First-principles data

Formula & Symmetry & System & Theory & Result \\
\hline
hexagonal C$_{2}$MoSiTi$_{2}$ & P$\bar{6}$m2 & point defect P$_\text{C}$ (next to 3 Mo and 3 Ti), 1 out of 16 & r2SCAN+D3(BJ)-ATM & density of states N(E) averaged over approximately E$_{F}$ ± 0.4 eV 0.368 states/eV per atom \\
TaPd & P4/nmm & W substituting for Pd, 25% W & r²SCAN & density of states N(E) averaged over approximately E$_{F}$ ± 0.4 eV 0.682 states/eV per atom \\
hexagonal Mn$_{4}$N$_{3}$Zn & P6$_{3}$/mmc & point defect Al$_\text{Zn}$, 16.7% Al doping & r²SCAN & density of states N(E) averaged over approximately E$_{F}$ ± 0.4 eV 0.519 states/eV per atom; electron spin polarization in an energy window around E$_{F}$ 21.77 %; total magnetization of the cell 65.76 Bohr magnetons; maximum local spin moment 3.050 Bohr magnetons \\
TiTaCN & R3m & - & GGA-PBEsol & density of states N(E) averaged over approximately E$_{F}$ ± 0.4 eV 0.327 states/eV per atom \\